First-principles data

PBEsol ΔSCF on r2SCAN geometries run on amorphous HfO2 between TiN(001) electrodes with 5.2 more O per nm², Hf atom (bonded to 7 O at 2.07 to 2.48 Å and 1 Cl at 2.76 Å; bonded to the added Cl; 3.4 Å into the amorphous HfO2 from the electrode's outer plane) at Cl on O's site (2.3 Å into the amorphous HfO2 from the electrode's outer plane) in a stack (remark: atoms' shifts narrowly missed their lab check; one small model of the interface; the stack has a lower, rebuilt form; the oxide's binding energies are probably too high) finished: shift in Hf 4f core-electron binding energy (CEBE) on going from HfF₄ gas (vacuum-level zero) to the solid (Fermi-level zero) = -8.27 eV